First-principles data

Task: estimate the r2SCAN result for ThTl3 (Pm-3m).
Answer: density of states at the Fermi level 0.65 per eV per atom

Task: estimate the r2SCAN result for HfFeZn11 (C2/m).
Answer: density of states at the Fermi level 0.29 per eV per atom

Q: What does r2SCAN give for Yb3TaO6 (C2/m)?
A: The density of states at the Fermi level is 1.23 per eV per atom.

Task: estimate the r2SCAN result for ScNiPtZn (F-43m).
Answer: density of states at the Fermi level 0.57 per eV per atom

Task: estimate the r2SCAN result for Pd6AuBi2 (C2/m).
Answer: density of states at the Fermi level 0.37 per eV per atom

Task: estimate the r2SCAN result for Sr3Ag2Au (Cmmm).
Answer: density of states at the Fermi level 0.76 per eV per atom

Q: What does r2SCAN give for YAg5 (C2/m)?
A: The density of states at the Fermi level is 0.42 per eV per atom.

Task: estimate the r2SCAN result for Gd4Zn5Ge6 (Cmc21).
Answer: density of states at the Fermi level 0.079 per eV per atom